Simulation summary

CoSi2 on Si, type B, 1/3 P in plane 2, doped to 3 × 10²⁰ cm⁻³ / PBEsol interface lineup with HSE06 bulk band edges including spin-orbit coupling / electron barrier 0.442 eV
Si, doped with 10^18.7 cm⁻³ B, grown at 450 °C / VASP (PBEsol) / log10 of the holes per cm³ 18.70 / log10 of the solubility per cm³ 18.07 / supersaturation 0.112 eV
HgBe15S16 (I-43m) / DFT-r2SCAN / net magnetic moment 0.00 μB/atom
BaIrB2 (Amm2) / DFT-r2SCAN / net magnetic moment 0.00 μB/atom